Relaxed structures from a DFT study of these cases:
- interstitial O in Ni2Al3 (P-3m1)
- off-center O on Al's site in Ni2Al3 (P-3m1)
- interstitial O next to a vacancy of Al in Ni2Al3 (P-3m1)
- off-center O on Ni's site in Ni2Al3 (P-3m1)
- O at a vacancy of Ni near Ni on Al's site in Ni2Al3 (P-3m1)

They can include metastable forms and reference structures, such as a clean host or a free molecule. Learned potentials proposed many of the starting structures, and made any amorphous part.

A periodic cell (Al107Ni72O), relaxed in r2SCAN:
180
Lattice="0 0 14.5981 0 13.878 4.866 -12.0187 6.939 -4.866" pbc="T T T"
Al -10.138 8.164 -3.105
Al -9.963 5.759 -1.741
Ni -4.01 4.631 -0.715
Ni -9.921 8.038 -0.738
Ni -6.01 8.093 -0.71
Ni -8.037 11.561 -0.724
Ni -10.007 15.052 -0.72
Al -10.124 10.352 -0.294
Al -8 6.926 0.034
Al -4.004 6.941 0.011
Al -6.045 10.4 0.003
Al -8.019 13.868 0.001
Ni -4.003 2.31 0.708
Ni -10.061 5.821 0.687
Ni -6.003 5.779 0.71
Ni -8.121 9.262 0.704
Ni -10.025 12.679 0.7
Al -3.991 4.618 1.711
Al -10.216 8.083 1.679
Al -6.044 8.111 1.709
Al -2.009 8.116 1.7
Al -8.036 11.542 1.695
Al -4.018 11.559 1.707
Al -10.022 15.021 1.702
Al -6.016 15.031 1.706
Al -7.992 18.488 1.7
Al -1.881 1.225 1.761
Al 0 4.489 1.773
Al -6 5.777 3.148
Al -1.997 5.826 3.133
Al -8.084 9.23 3.138
Al -4.02 9.248 3.148
Al -6.02 12.718 3.148
Ni 0 2.313 3.201
Al -10.014 5.805 3.151
Al -9.984 12.723 3.16
Al -8.017 16.185 3.151
Ni -8.005 4.626 4.149
Ni -3.982 4.622 4.142
Ni -6.018 8.089 4.147
Ni -2.012 8.113 4.146
Ni 0 11.561 4.149
Ni 0 4.722 4.167
Ni -10.006 8.092 4.193
Ni -8.018 11.56 4.151
Ni -4.013 11.565 4.15
Ni -10.016 15.042 4.151
Ni -6.011 15.032 4.151
Ni -2.013 15.03 4.172
Ni -8.008 18.495 4.153
Al 0 0.103 4.508
Al -1.894 3.413 4.572
Al 0 6.985 4.836
Al -6.016 10.401 4.846
Al -5.974 3.461 4.869
Al -8.005 6.932 4.874
Al -4 6.929 4.867
Al -10.007 10.41 4.905
Al -2.009 10.417 4.871
Al -8.015 13.88 4.87
Al -4.005 13.879 4.89
Al -6.007 17.343 4.873
Al -10.021 17.363 4.869
Ni -3.897 2.323 5.57
Ni -1.993 5.74 5.566
Ni -10.01 5.779 5.582
Ni -6.001 5.775 5.571
Ni -8.006 9.249 5.578
Ni -4.007 9.243 5.57
Ni 0 9.268 5.571
Ni -10.022 12.724 5.576
Ni -6.015 12.718 5.573
Ni -2.006 12.727 5.572
Ni -8.018 16.194 5.576
Al -1.803 1.144 6.545
O 0 1.748 6.584
Al -8.001 4.62 6.573
Al -3.983 4.603 6.561
Al 0 4.802 6.576
Al -10.004 8.089 6.603
Al -6.003 8.092 6.572
Al -1.997 8.082 6.568
Al -4.027 11.549 6.566
Al -8.008 11.564 6.578
Al 0 11.587 6.575
Al -10.019 15.041 6.574
Al -6.021 15.03 6.57
Al -8.027 18.51 6.573
Al -3.935 2.291 8.004
Al -10.006 5.777 8.023
Al -5.998 5.779 8.014
Al -2.035 5.784 8.027
Al -8.004 9.25 8.023
Al -4.001 9.246 8.017
Al 0 9.263 8.011
Al -10.017 12.729 8.022
Al -6.008 12.721 8.02
Al -2.056 12.698 7.991
Al -8.008 16.195 8.019
Al -4.037 16.168 8
Al 0 2.348 8.242
Ni -8.006 4.626 9.016
Ni -4.001 4.621 9.017
Ni 0 4.62 8.993
Ni -10.006 8.091 9.038
Ni -6.008 8.093 9.017
Ni -2.003 8.103 9.017
Ni -8.008 11.57 9.017
Ni -4.011 11.556 9.019
Ni 0 11.576 9.001
Ni -10.015 15.038 9.017
Ni -6.008 15.032 9.022
Ni -2.098 14.977 8.994
Al -4.004 6.941 9.736
Al 0 6.945 9.718
Al -10.01 10.413 9.719
Al -6.012 10.404 9.739
Al -1.998 10.424 9.735
Al -8.015 13.88 9.743
Al -10.01 17.352 9.722
Al -2.012 3.471 9.771
Al -8.014 6.94 9.756
Al -4.019 13.865 9.766
Ni -10.012 5.788 10.438
Ni -6.004 5.779 10.439
Ni -1.997 5.785 10.443
Ni -8.016 9.249 10.44
Ni -4.001 9.255 10.442
Ni 0 9.26 10.436
Ni -10.02 12.722 10.44
Ni -6.015 12.718 10.442
Ni -1.958 12.76 10.419
Ni -7.995 16.197 10.439
Ni 0 2.309 10.532
Al -4.01 4.625 11.444
Al -5.997 8.091 11.436
Al -2 8.102 11.44
Al -8.027 11.557 11.443
Al -3.991 11.571 11.439
Al 0 11.61 11.426
Al -10.01 15.055 11.432
Al -5.975 15.05 11.441
Al 0 4.637 11.451
Al 0 2.319 12.906
Al -6.011 5.782 12.886
Al -2.002 5.79 12.888
Al -7.981 9.229 12.866
Al -4.011 9.256 12.885
Al 0 9.266 12.879
Al -6.019 12.716 12.88
Al -2.005 12.744 12.883
Al -10.022 12.765 12.865
Al -7.999 16.187 12.88
Ni 0 4.639 13.905
Ni -2.004 8.099 13.883
Ni -4.013 11.565 13.881
Ni 0 11.572 13.881
Ni -6 15.028 13.879
Ni -2.012 15.031 13.925
Al -2.008 3.474 14.585
Al 0 6.939 14.625
Al -2.009 10.413 14.588
Al -4.014 13.871 14.606
Al 0 13.871 14.634
Al -6.003 17.34 14.578
Al -10.01 17.356 14.603
Ni 0 2.316 15.261
Ni -1.998 5.783 15.306
Ni -4.024 9.258 15.305
Ni 0 9.26 15.302
Ni -6.017 12.714 15.304
Ni -2.009 12.718 15.314
Ni -8.012 16.182 15.302
Ni -4.013 16.188 15.31
Al 0 11.567 16.307
Al -2.015 15.028 16.335
Al 0 9.263 17.745
Al -2.012 12.716 17.755
Al -4.014 16.189 17.755
Al 0 13.873 19.443

A periodic cell (Al107Ni72O), relaxed in r2SCAN:
180
Lattice="0 0 14.5981 0 13.878 4.866 -12.0187 6.939 -4.866" pbc="T T T"
Al -8.018 4.628 -3.152
Al -10.138 8.156 -3.103
Al -10.014 5.797 -1.709
Ni -11.947 9.294 -1.73
Ni -8.014 4.626 -0.711
Ni -4.012 4.632 -0.716
Ni -10.018 8.081 -0.686
Ni -6.008 8.092 -0.709
Ni -8.009 11.567 -0.716
Ni -10.018 15.037 -0.709
Ni -12.017 18.496 -0.716
Al -10.033 10.399 -0.109
Al -8.018 6.939 0.004
Al -4.002 6.935 0.009
Al -6.013 10.406 -0.003
Al -8.016 13.876 -0.003
Al -10.017 17.353 0.009
Ni -4.008 2.328 0.692
Ni -10.029 5.793 0.715
Ni -6.009 5.777 0.712
Ni -11.979 9.275 0.729
Ni -8.018 9.255 0.71
Ni -10.016 12.715 0.71
Al -1.884 1.225 1.685
Al -8.02 4.629 1.712
Al -3.986 4.597 1.714
Al -10.016 8.106 1.725
Al -6.014 8.087 1.712
Al -2.004 8.09 1.714
Al -12.01 11.56 1.725
Al -8.026 11.557 1.704
Al -4.011 11.562 1.708
Al -10.025 15.035 1.712
Al -6.014 15.031 1.708
Al -0.009 4.489 1.763
Al -10.016 5.787 3.156
Al -5.988 5.762 3.153
Al -1.989 5.777 3.157
Al -4.008 9.244 3.153
Al -8.007 9.251 3.157
Al -10.014 12.726 3.157
Al -6.014 12.719 3.151
Al -8.02 16.193 3.153
Ni -3.964 4.56 4.149
Ni -4.01 11.563 4.149
Ni -6.013 15.033 4.149
Ni -2.019 15.025 4.141
Ni -8.014 4.627 4.156
Ni -0.014 4.631 4.18
Ni -10.013 8.096 4.164
Ni -6.001 8.084 4.154
Ni -2.004 8.094 4.155
Ni -12.017 11.567 4.164
Ni -8.013 11.564 4.154
Ni -10.021 15.047 4.154
Al -0.045 0.089 4.835
Al -1.949 3.386 4.835
Al -8.008 6.937 4.86
Al -3.997 6.911 4.857
Al -0.003 6.934 4.87
Al -10.015 10.409 4.866
Al -6.01 10.403 4.862
Al -2.006 10.405 4.861
Al -8.018 13.881 4.862
Al -4.005 13.879 4.873
Al -6.014 17.347 4.861
Al -10.035 17.37 4.857
Ni -4.031 2.353 5.598
Ni -10.011 5.781 5.581
Ni -6.005 5.778 5.576
Ni -2.001 5.765 5.581
Ni -8.01 9.248 5.578
Ni -4.006 9.242 5.576
Ni -12.017 9.253 5.577
Ni -0.005 9.255 5.578
Ni -10.018 12.725 5.578
Ni -6.009 12.722 5.577
Ni -1.991 12.713 5.558
Ni -8.021 16.196 5.576
Al -1.999 1.159 6.511
Al -3.997 4.634 6.581
Al -10.012 8.094 6.583
Al -6.004 8.092 6.576
Al -2.004 8.087 6.578
Al -4.013 11.547 6.567
Al -8.012 11.565 6.579
Al -0.015 11.597 6.58
Al -10.016 15.041 6.576
Al -6.029 15.037 6.567
Al -12.008 18.508 6.581
Al -3.987 2.31 8.021
Al -0.015 2.304 8.015
Al -10.009 5.783 8.025
Al -6.012 5.785 8.024
Al -1.999 5.78 8.022
Al -8.009 9.247 8.024
Al -4.006 9.255 8.024
Al -0.007 9.28 8.019
Al -10.018 12.727 8.024
Al -5.999 12.728 8.023
Al -2.092 12.745 8.001
Al -4.031 16.102 8.001
Al -8.01 16.19 8.024
O -2.78 14.586 8.059
Ni -2.002 1.157 9.014
Ni -8.014 4.632 9.026
Ni -4.005 4.629 9.026
Ni -10.013 8.094 9.03
Ni -6.014 8.097 9.023
Ni -2.003 8.094 9.022
Ni -8.01 11.566 9.017
Ni -3.998 11.583 9.031
Ni -0.037 11.635 9.015
Ni -10.017 15.03 9.023
Ni -5.989 15.033 9.031
Ni -12.016 18.504 9.026
Al 0.001 0.001 9.734
Al -6.011 3.471 9.733
Al -2.002 3.47 9.734
Al -4.007 6.942 9.732
Al 0 6.944 9.726
Al -10.015 10.409 9.719
Al -6.009 10.416 9.737
Al -2.006 10.399 9.734
Al -8.006 13.875 9.737
Al -3.878 13.952 9.658
Al -10.013 17.345 9.732
Al -6.019 17.35 9.734
Al -8.022 6.947 9.764
Al -12.016 13.866 9.764
Ni -4.01 2.315 10.442
Ni -6.01 5.785 10.445
Ni -2.002 5.787 10.447
Ni -8.022 9.257 10.448
Ni -4.011 9.256 10.445
Ni -0.002 9.259 10.442
Ni -10.016 12.711 10.448
Ni -5.981 12.738 10.434
Ni -12.017 16.189 10.445
Ni -8.011 16.185 10.445
Ni -10.024 5.794 10.451
Ni -1.981 12.68 10.464
Al -4.004 4.63 11.445
Al 0.001 4.63 11.449
Al -6.008 8.101 11.444
Al -2.005 8.098 11.445
Al -8.011 11.566 11.445
Al -3.996 11.577 11.445
Al -10.011 15.033 11.444
Al -5.994 15.037 11.445
Al -12.015 18.504 11.445
Al -8.012 18.501 11.445
Al -0.003 2.311 12.876
Al -6.014 5.787 12.887
Al -1.999 5.788 12.891
Al -8.015 9.233 12.882
Al 0.001 9.249 12.89
Al -4.006 9.251 12.888
Al -10.033 12.729 12.882
Al -6.006 12.723 12.88
Al -1.996 12.74 12.887
Al -12.017 16.185 12.887
Al -8.013 16.192 12.888
Ni -0.001 4.629 13.896
Ni -1.999 8.091 13.892
Ni -4.005 11.564 13.887
Ni -6.009 15.036 13.887
Al -2.012 3.473 14.567
Al -2.002 10.406 14.599
Al -4.006 13.878 14.594
Ni -0.012 2.306 15.263
Ni -1.997 5.769 15.317
Ni -4.008 9.251 15.309
Ni -6.012 12.72 15.306
Ni -2.003 12.717 15.308
Ni -8.015 16.19 15.309
Al -2.008 15.031 16.3
Al -2.01 12.717 17.743
Al -4.014 16.188 17.743
Al -0.001 13.868 19.433

A periodic cell (Al107Ni72O), relaxed in r2SCAN:
180
Lattice="0 0 14.5981 0 13.878 4.866 -12.0187 6.939 -4.866" pbc="T T T"
Al -10.112 8.152 -3.123
Al -12.015 11.428 -3.114
Al -9.998 5.796 -1.71
Ni -11.814 9.305 -1.746
Ni -2.012 1.165 -0.727
Ni -8.013 4.625 -0.715
Ni -4.014 4.636 -0.73
Ni -9.995 8.068 -0.685
Ni -6 8.092 -0.712
Ni -8.013 11.561 -0.713
Ni -10.025 15.036 -0.714
Al -10.035 10.396 -0.13
Al -8.01 6.936 0.009
Al -6.011 10.406 0.002
Al -8.022 13.872 -0.004
Al -10.017 17.349 -0.001
Ni -4.047 2.335 0.65
Ni -6.007 5.786 0.708
Ni -11.963 9.279 0.733
Ni -8.019 9.253 0.706
Ni -10.021 12.71 0.705
Al -1.836 1.232 1.669
Al -8.015 4.63 1.71
Al -4.008 4.636 1.696
Al -10.01 8.099 1.723
Al -6.008 8.096 1.711
Al -2.003 8.091 1.713
Al -8.028 11.555 1.704
Al -4.003 11.568 1.715
Al -10.028 15.029 1.708
Al -6.02 15.028 1.705
Al -11.98 18.51 1.706
Al -8.013 18.502 1.71
Al -8.025 16.19 3.15
O -2.333 1.908 3.228
Al -10.015 5.787 3.154
Al -5.998 5.775 3.157
Al -1.995 5.767 3.152
Al -8.004 9.25 3.154
Al -4 9.254 3.158
Al -10.019 12.72 3.151
Al -6.013 12.72 3.152
Ni -6.024 15.03 4.138
Ni -8.016 4.628 4.154
Ni -3.984 4.591 4.166
Ni -0.034 4.616 4.182
Ni -10.009 8.094 4.161
Ni -5.999 8.093 4.153
Ni -2.002 8.103 4.152
Ni -12.017 11.563 4.159
Ni -8.011 11.562 4.153
Ni -4.001 11.578 4.165
Ni -0.005 11.568 4.159
Ni -10.022 15.042 4.154
Al -1.948 3.172 4.554
Al -0.047 0.094 4.8
Al -6.021 17.353 4.848
Al -6.025 3.484 4.88
Al -12.017 6.942 4.864
Al -8.007 6.939 4.863
Al -3.993 6.921 4.864
Al -0.01 6.923 4.868
Al -10.012 10.408 4.864
Al -6.005 10.405 4.859
Al -2.003 10.428 4.895
Al -12.017 13.877 4.857
Al -8.019 13.879 4.858
Al -4.007 13.897 4.894
Al -10.021 17.358 4.865
Ni -2.004 5.725 5.565
Ni -10.013 5.781 5.578
Ni -6.005 5.79 5.579
Ni -3.999 9.244 5.578
Ni -0.005 9.245 5.575
Ni -12.015 9.254 5.572
Ni -8.006 9.251 5.576
Ni -10.015 12.723 5.574
Ni -6.013 12.722 5.576
Ni -1.993 12.779 5.639
Ni -12.014 16.189 5.581
Ni -8.016 16.194 5.575
Ni -10.03 19.666 5.577
Al -1.987 1.191 6.512
Al -8.011 4.63 6.577
Al -3.986 4.611 6.577
Al -0.003 4.605 6.582
Al -10.005 8.093 6.576
Al -5.997 8.097 6.578
Al -2.002 8.071 6.572
Al -12.017 11.574 6.576
Al -8.011 11.566 6.578
Al -4.037 11.562 6.573
Al -10.012 15.037 6.578
Al -6.019 15.028 6.56
Al -12.017 18.522 6.578
Al -0.005 2.302 8.017
Al -10.006 5.784 8.021
Al -6.006 5.783 8.018
Al -1.998 5.771 8.015
Al -8.001 9.249 8.02
Al -12.012 9.256 7.993
Al -3.993 9.262 8.024
Al -0.011 9.266 8.022
Al -2.004 12.558 8.019
Al -10.014 12.729 8.021
Al -6.004 12.733 8.029
Al -12.017 16.193 8.022
Al -8.002 16.187 8.021
Al -4.106 16.239 7.974
Ni -2.001 1.156 9.012
Ni -8.014 4.628 9.021
Ni -4.004 4.623 9.02
Ni -9.998 8.095 9.015
Ni -6.004 8.1 9.023
Ni -2.001 8.089 9.018
Ni -12.015 11.575 9.019
Ni -8.007 11.568 9.019
Ni -3.997 11.595 9.026
Ni -0.002 11.597 9.024
Ni -10.015 15.033 9.022
Ni -5.965 15.032 9.022
Al -2.002 3.467 9.733
Al -12.002 6.94 9.687
Al -4.004 6.937 9.723
Al -10.003 10.414 9.705
Al -6.005 10.411 9.73
Al -8.007 13.879 9.728
Al -10.016 17.348 9.73
Al -8.013 6.945 9.752
Al -1.998 10.392 9.771
Al -12.017 13.87 9.758
Al -3.99 13.896 9.863
Ni -10.014 5.793 10.447
Ni -6.008 5.783 10.439
Ni -2.001 5.785 10.44
Ni -4.004 9.249 10.447
Ni -12.001 9.254 10.36
Ni -8.017 9.252 10.447
Ni -10.021 12.714 10.447
Ni -1.991 12.727 10.423
Ni -12.017 16.193 10.444
Ni -8.013 16.188 10.442
Ni -6.017 12.713 10.451
Ni -4.069 16.221 10.494
Al -4.004 4.631 11.437
Al -6.002 8.097 11.441
Al -1.999 8.09 11.444
Al -8.025 11.56 11.448
Al -10.015 15.034 11.442
Al -4.003 11.552 11.452
Al -6.038 15.034 11.456
Al -6.013 5.789 12.881
Al -1.998 5.787 12.887
Al -7.997 9.231 12.881
Al -4.002 9.247 12.892
Al -10.037 12.73 12.882
Al -6.011 12.717 12.887
Al -2.003 12.751 12.873
Al -8.026 16.195 12.89
Al -3.996 16.175 12.891
Ni -1.998 8.094 13.89
Ni -4.003 11.566 13.889
Ni -0.001 11.57 13.888
Ni -6.017 15.032 13.89
Al -2.011 3.478 14.555
Al -3.998 6.938 14.6
Al -2.001 10.41 14.595
Al -4.008 13.878 14.595
Al -6.012 17.347 14.596
Ni -1.995 5.77 15.314
Ni -4.004 9.255 15.312
Ni -6.012 12.717 15.309
Ni -2.003 12.72 15.31
Ni -8.017 16.187 15.308
Ni -4.011 16.192 15.305
Al -0.004 11.572 16.314
Al -2.006 15.031 16.298
Al -4.019 16.187 17.728
Al -0.004 9.253 17.753
Al -2.012 12.73 17.771
